{"compound": "Bi2PdIrO8", "space_group": "P2/m", "method": "HSE06", "calculated E_gap [eV]": 0.00}
{"compound": "Zr9Mo4B", "space_group": "P6_3/mmc", "method": "r²SCAN", "cell volume per atom [Å3/atom]": 19.8}
{"compound": "La2PdPt4Sn3", "space_group": "P-4m2", "method": "r²SCAN", "calculated E_gap [eV]": 0.00}
{"compound": "YRh2Sn", "space_group": "Fm-3m", "method": "r²SCAN", "reflectivity at 450 nm [%]": 45, "reflectivity at 550 nm [%]": 39, "reflectivity at 633 nm [%]": 46, "reflectivity at 650 nm [%]": 48}
{"compound": "MgV3O4F4", "space_group": "Pm", "method": "HSE06", "maximum absolute site-projected moment within V spheres [μB]": 1.46}
{"compound": "Ag4PuF10", "space_group": "I4/m", "method": "r²SCAN", "NN Pu–F separation [Å]": 2.25, "NN Ag–F separation [Å]": 2.31}
{"compound": "Fr2NaHgF6", "space_group": "Fm-3m", "method": "r²SCAN", "PDOS(E_F) of mercury 5d orbitals per eV per atom of Hg": 1.87, "PDOS(E_F) of fluorine 2p orbitals per eV per atom of F": 0.77}
{"compound": "BaMnP2O7", "space_group": "P2_1/c", "method": "r2SCAN+U shifted to the HSE06 gap", "refractive index at 589 nm nearly normal to the ab plane": 1.65, "real part of the refractive index for E ∥ b at 589 nm": 1.66, "n(589 nm) at 8° from the a axis": 1.67}